At the r²SCAN+rVV10 level, the (1 1 0) surface plane of GeI₂Cl (C2/m) shows a surface energy of 0.10 J/m2.